Computed values

compound	symmetry	system	functional	theoretical Eg^dir [eV]	lab value
SiGe₉	#119	-	LDA	0.399	-
HgZn4Te5	I-4m2	+1.2% shear strain between [100] and [001]	PBEsol	0.670	-
Cd₃HgS₃Te	#160	-	PBEsol	0.251	-
KHS	#11	(001) in-plane biaxial strain of -2.4%	HSE06	4.504	-
cubic CsK₂Sb	-	-	HSE06	1.596	band gap = 1.0 eV (cubic, p-type photocathode)
InGa₃Al₃Sb₇	#160	-	HSE06	0.655	-
NaAlAsH	#186	uniaxial strain ε = -2% along [112̄0]	evGW@r2SCAN	4.224	-
Be₃HgTe₄	#215	-	GLLB-SC	1.603	-
rhombohedral Al₄C₃	-	-	PBEsol+D3	1.895	-
Cd₂Be₃S₃Se₂	#44	-	HSE06	2.765	-
CdAs₂PbO₆	#146	in the unit cell of CdSb₂PbO₆	DSH	3.224	-
Rb2KNbO4	I-42m	-	TM	3.124	-